Compound & Symmetry & Case & Method & Remark & Dislocation binding energy for a Fermi level 0.16 eV above the valence band maximum, positive if attractive [eV] & Dislocation binding energy for a Fermi level 1.11 eV above the valence band maximum, positive if attractive [eV] \\
\hline
Si (elemental silicon) & Fd-3m, #227 & lead replacing silicon at the Shockley partial of 30° character, Burgers vector 1/6⟨112⟩, line along ⟨110⟩, glide plane (111), core structure: glide set, with its core atoms paired along the line, one defect per 15.4 Å of line & HSE06 on r2SCAN geometries & the same calculation in r2SCAN missed its lab check & 0.41 & 0.41 \\